monoclinic Ca₃Ga₂N₄ (calcium gallium nitride) (C2/c), Ga self-interstitial
functional: HSE06
transition level above valence band (-2/-3): 2.51 eV
transition level below conduction band (-2/-3): 0.67 eV

tetragonal ordered Mg₀.₅Hg₀.₅SnP₂ (I-4), substitutional C impurity at the P site
functional: DD-RSH-CAM
transition level above valence band (0/-1): 0.03 eV
transition level below conduction band (0/-1): 1.35 eV